{"formula": "4H-SiC", "sg": "P63mc", "case": "vanadium dopant on a silicon site complexed with a vacancy on the carbon sublattice, on the hexagonal site of C and the quasi-cubic site of Si, net spin 0 μB at charge -1 and 1 μB at charge -2, in a metastable form at charge -1", "xc": "HSE06 hybrid DFT", "remark": "may be a broken-symmetry spin state; a lower electronic state was found", "transition level above valence band (-1/-2) [eV]": 2.22, "transition level below conduction band (-1/-2) [eV]": 0.92}
{"formula": "monoclinic Ga2O3", "case": "(F_O–V_Ga) defect complex, on the Ga site with 4 O neighbours at a mean 1.84 Å and the O site with 3 Ga neighbours at a mean 1.91 Å, net spin 3 μB at charge +1 and 2 μB at charge 0, in a metastable form at charge 0", "xc": "HSE06 hybrid DFT", "remark": "the spin is unsure", "transition level above valence band (+1/0) [eV]": 1.11, "transition level below conduction band (+1/0) [eV]": 3.10}
{"formula": "ferroelectric orthorhombic HfO2", "case": "W_Hf defect, net spin 3 μB at charge -1 and 2 μB at charge -2", "xc": "HSE06 hybrid DFT", "remark": "one charge is never the lowest (negative U)", "transition level above valence band (-1/-2) [eV]": 5.26, "transition level below conduction band (-1/-2) [eV]": 0.83}
{"formula": "ZrHfO4", "sg": "Pc", "case": "S_O defect, on the O site with 2 Hf + 1 Zr neighbours at a mean 2.11 Å, net spin 1 μB at charge +3 and 0 μB at charge +2, in a metastable form at charge +2", "xc": "r2SCAN meta-GGA", "remark": "one charge is never the lowest (negative U); this method missed its lab check", "transition level above valence band (+3/+2) [eV]": 0.15, "transition level below conduction band (+3/+2) [eV]": 4.32}